First-principles data

Within r2SCAN, NbMnCo2 (#225) is found to have a net magnetic moment of 1.51 μB/atom. Within vdW-DF-cx, BiTeI (#156) is found to have a net magnetic moment of 0.00 μB/atom. LaYbAs (#129) was studied in r2SCAN+rVV10, where its net magnetic moment equals 0.43 μB/atom. EuYbPCl (#160) was studied in r2SCAN (remark: the magnetic order is undecided), where its net magnetic moment equals 1.74 μB/atom. Within r2SCAN, Cs2Au2Sn (#122) is found to have a net magnetic moment of 0.00 μB/atom. Within PBE, γ-MnO2 (#12) is found to have a net magnetic moment of 0.00 μB/atom. PrRh2Ge2 (#139) was studied in PBE (remark: 4f moments left out), where its net magnetic moment equals 0.00 μB/atom. Within r2SCAN+D4, (SBr2)(POBr3) (#11) is found to have a net magnetic moment of 0.00 μB/atom.